Within r2SCANh, Al32Ge16SeS15 (space group P-4) is found to have a theoretical E_g^SOC of 1.92 eV, a volumetric mass density of 3.06 g cm⁻³ and a formation energy with respect to competing phases of 37 meV/atom. BaSr3Zr4O12 (space group Pm) was studied in hybrid DFT (HSE06), where its theoretical E_g^SOC equals 5.14 eV, its volumetric mass density equals 5.66 g cm⁻³ and its formation energy with respect to competing phases equals 9 meV/atom. BiO(CH4N2)(CH4PO3N2)(CH5PO3N2)2(OH)2 (space group P1) was studied in HSE06+D3, where its theoretical E_g^SOC equals 3.81 eV, its volumetric mass density equals 2.46 g cm⁻³ and its formation energy with respect to competing phases equals 225 meV/atom. Within B3LYP, YGa3Al8P12 (space group P1) is found to have a theoretical E_g^SOC of 2.95 eV, a volumetric mass density of 2.80 g cm⁻³ and a formation energy with respect to competing phases of 80 meV/atom. La16WMo7O48 (space group Cm) was studied in hybrid DFT (HSE06), where its theoretical E_g^SOC equals 4.97 eV, its volumetric mass density equals 5.49 g cm⁻³ and its formation energy with respect to competing phases equals 64 meV/atom. ScGa35N36 (space group P3m1) was studied in r2SCANh, where its theoretical E_g^SOC equals 3.19 eV, its volumetric mass density equals 6.07 g cm⁻³ and its formation energy with respect to competing phases equals 16 meV/atom. Zn8Ge8MoTe7O48 (space group P312) was studied in r2SCANh, where its theoretical E_g^SOC equals 3.85 eV, its volumetric mass density equals 6.19 g cm⁻³ and its formation energy with respect to competing phases equals 28 meV/atom. Ag7CuAl8O16 (space group P-6m2) was studied in hybrid DFT (HSE06), where its theoretical E_g^SOC equals 2.75 eV, its volumetric mass density equals 6.15 g cm⁻³ and its formation energy with respect to competing phases equals 16 meV/atom. Within r2SCANh, Sr16HfGe15O48 (space group Fm-3m) is found to have a theoretical E_g^SOC of 2.39 eV, a volumetric mass density of 6.45 g cm⁻³ and a formation energy with respect to competing phases of 74 meV/atom. Within hybrid DFT (HSE06), ZrSi29N40 (space group Pm) is found to have a theoretical E_g^SOC of 4.70 eV. Within hybrid DFT (HSE06), Ba8W7MoN24 (space group P1) is found to have a theoretical E_g^SOC of 2.19 eV, a volumetric mass density of 6.97 g cm⁻³ and a formation energy with respect to competing phases of 59 meV/atom. Within hybrid DFT (HSE06), K16Na16ZrO3(TeO3)15 (space group P3) is found to have a theoretical E_g^SOC of 4.17 eV. Cu16Mo7O32Te (space group I222) was studied in r2SCANh, where its theoretical E_g^SOC equals 1.45 eV, its volumetric mass density equals 4.72 g cm⁻³ and its formation energy with respect to competing phases equals 104 meV/atom. ordered SnTe0.0625S1.9375 (space group R3m) was studied in r2SCANh, where its theoretical E_g^SOC equals 1.63 eV, its volumetric mass density equals 4.39 g cm⁻³ and its formation energy with respect to competing phases equals 11 meV/atom. Within r2SCANh, Tl8HfTi7W8O40F8 (space group Cm) is found to have a theoretical E_g^SOC of 4.10 eV, a volumetric mass density of 6.69 g cm⁻³ and a formation energy with respect to competing phases of 30 meV/atom. Hg7CdZn8S16 (space group P1) was studied in r2SCANh, where its theoretical E_g^SOC equals 1.49 eV, its volumetric mass density equals 5.89 g cm⁻³ and its formation energy with respect to competing phases equals 48 meV/atom.